transition-state theory on optB88-vdW//r²SCAN+rVV10 predicts that the reaction [C2H3O2]* + Ta(NMe2)5 → NMe2* + [C2H3O2]Ta(NMe2)4 (Ta(NMe2)5 = pentakis(dimethylamido)tantalum) at a full inhibitor layer of acetic acid (bound by AcOH + OH* → C2H3O2* + H2O; 0.7 per nm²) on methyl-functionalized amorphous SiO2 (model of SiOCH) with 2.8 Si-CH3/nm² and 1.4 OH/nm² (A = 1.45 nm², P = 10 Pa) (remark: not checked against measurements; one patch of a glass that a learned potential made; the slab may have a lower form; with estimated vibrations) has a log10 of the net rate per site in s⁻¹ at 150 °C, ignoring competing reactions of -16.3, a log10 of the net rate per site in s⁻¹ at 250 °C, ignoring competing reactions of -13.6 and a log10 of the net rate per site in s⁻¹ at 350 °C, ignoring competing reactions of -11.7.